DFT results

compound & space group & case & theory & remark & result & measured \\
\hline
Zn2AlNO2 & Cmc21 & - & r2SCAN meta-GGA & - & energy of formation -1.7 eV/atom & - \\
trigonal ordered ZrS$_{0.5}$Se$_{0.5}$Te & P3m1 & +0.5% axial strain in the [11-20] direction & r2SCAN+D3(BJ) & - & volume 28 Å³/atom & - \\
tetragonal CuBiOTe & P4/nmm & +1.5% [100] uniaxial strain, lateral dimensions fixed & HSE06 hybrid DFT & doubtful & calculated smallest direct gap 0.697 eV & - \\
hexagonal ordered KZnAs$_{0.5}$Sb$_{0.5}$ & P-6m2 & - & GAM & - & bulk modulus 22 GPa & - \\
rhombohedral V$_2$Cu$_2$C & R-3m & - & GGA-PBEsol & - & volume 11 Å³/atom & - \\
tetragonal PbMgSSe & P-4m2 & - & HISS+SOC & - & calculated band gap 1.3 eV & - \\
tetragonal Ru$_3$Ga & I4/mmm & fixed Mn$_3$Ga cell & GGA-PBEsol & - & density of states within about 0.2 eV of the Fermi level 1.147 states/eV per atom; mean Fermi velocity 3.433 10⁵ m/s & - \\
hexagonal Pt$_3$Ru$_3$GeSi$_2$ & P-62m & - & HSE06 hybrid DFT & - & volume 14 Å³/atom & - \\
hexagonal NbCuSn & P6$_3$/mmc & - & MS2 & - & density of states within about 0.2 eV of the Fermi level 0.906 states/eV per atom & - \\
monoclinic KNa$_2$POS$_3$ & Cm & - & GGA-PBEsol & without LO-TO splitting & top optical phonon 1001 cm-1 & - \\
MgCdZnS3 & R3m & - & r2SCAN-L & - & volume 22 Å³/atom & - \\
V3Co4Zn & R-3m & - & PBEsol+DMFT & - & calculated band gap 0.0 eV & - \\
ThSi2-type YSi$_2$ & - & -1.5% axial strain in the [100] direction & HSE06 hybrid DFT & - & calculated band gap 0.0 eV & unstrained YSi2 (phase not stated): band gap 0 eV (metallic, no gap) \\
corundum-type V2O3 & R-3c & -2.4% biaxial strain in the (10-10) plane & DFT-LDA & - & density of states within about 0.2 eV of the Fermi level 0.757 states/eV per atom; spin polarisation near the Fermi level 52.25 %; largest spin moment on one atom 1.286 μB & unstrained V2O3 (R-3c): ordered moment 1.2 μB (for V) \\
BaIrRhO6 & P312 & +1% uniaxial strain along [0001] & r2SCAN meta-GGA & - & lattice constant a 5.266 Å; lattice constant c 5.622 Å; density 6.498 g/cm³; mean distance to the nearest neighbour 2.018 Å; mean transverse strain -0.148 % & - \\
cubic TiNbVW & F-43m & - & AM05 & - & lowest optical phonon at the zone centre (negative if imaginary) 171.0 cm⁻¹ & - \\